Q: What does r²SCAN give for a Va(N)^× center in vanadium tungsten nitride V2W10N13 (space group Pmm2) (N-rich)?
A: The formation energy is 0.81 eV.

Q: What does r²SCAN give for a neutral O vacancy in In5Al3(BO3)8 (space group R-3) (O-rich)?
A: The formation energy is 5.53 eV.